First-principles data

3C-SiC (F-43m), Cd on Si's site, charge -2 by r2SCAN -> onsite force constant Φii of the cadmium atom along any direction 15.9 eV/Å²